Simulation summary

* trigonal BaO8P2Sn (P-3), at a temperature of 300 K: r²SCAN median mean free path of heat-carrying phonons 10 nm, thermal-conductivity-weighted median phonon group velocity 2.4 km/s, median phonon lifetime (heat-carrying modes) 4.3 ps
* orthorhombic MgN2Zr (Pnma), at a temperature of 300 K: r²SCAN median mean free path of heat-carrying phonons 140 nm, thermal-conductivity-weighted median phonon group velocity 4.1 km/s, median phonon lifetime (heat-carrying modes) 25 ps
* monoclinic Ca2NPZn (P21/m), at a temperature of 600 K: r²SCAN median mean free path of heat-carrying phonons 14 nm, thermal-conductivity-weighted median phonon group velocity 3.2 km/s, median phonon lifetime (heat-carrying modes) 4.4 ps
* rhombohedral AlB6O18Sr6Y (R-3), at a temperature of 600 K: r²SCAN median mean free path of heat-carrying phonons 11 nm, thermal-conductivity-weighted median phonon group velocity 3.1 km/s, median phonon lifetime (heat-carrying modes) 2.9 ps
* orthorhombic ordered BaSe0.8S0.2 (Immm), at a temperature of 300 K: r2SCAN+rVV10 median mean free path of heat-carrying phonons 37 nm, thermal-conductivity-weighted median phonon group velocity 1.8 km/s, median phonon lifetime (heat-carrying modes) 20 ps
* R-Nb2O5, at a temperature of 300 K: r²SCAN median mean free path of heat-carrying phonons 22 nm, thermal-conductivity-weighted median phonon group velocity 3.3 km/s, median phonon lifetime (heat-carrying modes) 6.1 ps
* orthorhombic Cd2MgS3 (Cmc21), at a temperature of 300 K: r²SCAN median mean free path of heat-carrying phonons 180 nm, thermal-conductivity-weighted median phonon group velocity 2.0 km/s, median phonon lifetime (heat-carrying modes) 84 ps
* Al4As2O9 (Pbam), at 600 K: r²SCAN median mean free path of heat-carrying phonons 38 nm, thermal-conductivity-weighted median phonon group velocity 4.0 km/s, median phonon lifetime (heat-carrying modes) 8.8 ps
* rhombohedral B6Ba7O18Zr (R-3), at a temperature of 300 K: r²SCAN median mean free path of heat-carrying phonons 12 nm, thermal-conductivity-weighted median phonon group velocity 2.0 km/s, median phonon lifetime (heat-carrying modes) 6.7 ps
* beta1-Ni3Si, at a temperature of 600 K: r²SCAN median mean free path of heat-carrying phonons 7.3 nm, thermal-conductivity-weighted median phonon group velocity 3.2 km/s, median phonon lifetime (heat-carrying modes) 1.7 ps
* monoclinic GeMgN2 (Cm), at a temperature of 300 K: r²SCAN median mean free path of heat-carrying phonons 170 nm, thermal-conductivity-weighted median phonon group velocity 4.5 km/s, median phonon lifetime (heat-carrying modes) 34 ps
* orthorhombic Cu2S3Sn (Cmc21), at a temperature of 300 K: r²SCAN median mean free path of heat-carrying phonons 150 nm, thermal-conductivity-weighted median phonon group velocity 2.2 km/s, median phonon lifetime (heat-carrying modes) 60 ps